Simulation summary

crystal, space group, theory, remark, mixing energy relative to In6Se5S and In6Te5S in the Cm structure [meV/atom]
In6Te3Se2S, Cm, DFT (r2SCAN), doubtful: it includes the strain energy of another functional's geometry, 6.384